Computed values

A neutral vacant palladium site (Vac_Pd) in AgPd4Sc5 [P4/mmm] (Wyckoff site 2h, x = 0.5, y = 0.5, z = 0.1, palladium-rich growth) was studied in r2SCAN, where its E_form equals 2.2 eV. Within r2SCAN+U, a neutral vacant fluorine site (Vac_F) in rutile-type CoF2 (F-rich) is found to have an E_form of 5.9 eV. Within r2SCAN, a neutral vacant barium site (Vac_Ba) in Cu6La2Ba4O13 [Fmmm] (Ba-rich) is found to have an E_form of 7.6 eV. Within r2SCAN+rVV10, a neutral vacant arsenic site (Vac_As) in ordered Mg0.5Cd0.5GeAs2 [I-4] (As-rich) is found to have an E_form of 2.2 eV. Within r2SCAN, a neutral Sb vacancy in Ca3SbO6 [R-3] (site 3b at 0 0 0.5, Sb-rich) is found to have an E_form of 6.3 eV. A neutral vacant oxygen site (Vac_O) in α-Fe2O3 [R-3c] (O-rich) was studied in r2SCAN+U, where its E_form equals 4.1 eV. Within r2SCAN+U, a neutral vacant oxygen site (Vac_O) in spinel Fe2ZnO4 [Fd-3m] (O-rich) is found to have an E_form of 4.4 eV. A neutral vacant oxygen site (Vac_O) in Ta2Ba5O10 [Cmc21] (lattice site 4a (0 0.07 0.13), μ_O at the O-rich limit) was studied in r2SCAN (remark: Another defect let the crystal relax to a form that is 3 meV per atom lower, so the crystal is unstable at 0 K), where its E_form equals 5.2 eV. A neutral vacant nitrogen site (Vac_N) in AlMgON [Pca21] (N-rich) was studied in r2SCAN, where its E_form equals 5.9 eV. Within r2SCAN, a neutral vacant oxygen site (Vac_O) in weberite-type TaY3O7 [C2221] (4b site (0, 0.43, 0.25), under O-rich conditions) is found to have an E_form of 6.3 eV. Within r2SCAN, a neutral vacant boron site (Vac_B) in Nb3B3C [Cmcm] (4c site (0, 0.48, 0.25), under B-rich conditions) is found to have an E_form of 1.1 eV. Within r2SCAN+rVV10, a neutral vacant bismuth site (Vac_Bi) in Bi3Sr5 [P63/mcm] (Bi-rich) is found to have an E_form of 3.6 eV. A neutral vacant iron site (Vac_Fe) in μ-Fe7Nb6 (lattice site 3a (0 0 0), μ_Fe at the Fe-rich limit) was studied in r2SCAN, where its E_form equals 2.4 eV. A neutral vacant carbon site (Va_C) in V4CP2 [P-62m] (C-rich) was studied in r2SCAN, where its E_form equals 1.8 eV. Within r2SCAN, a neutral Ag vacancy in AgZn2GaSe4 [I-42m] (Ag-rich) is found to have an E_form of 0.9 eV. Within r2SCAN+U, a neutral vacant oxygen site (Vac_O) in Fe4O5 [Cmcm] (Wyckoff site 8f, x = 0, y = 0.08, z = 0.15, O-rich chemical potential) is found to have an E_form of 3.5 eV.